According to HSE06 hybrid DFT, Cs2Rb3AgO2Te (Pmm2) (remark: doubtful: it includes the strain energy of another functional's geometry) has a ΔH_mix relative to Cs₅AgO₂Te (P4/mmm) and Rb₅AgO₂Te (P4/mmm) of 3.921 meV per atom.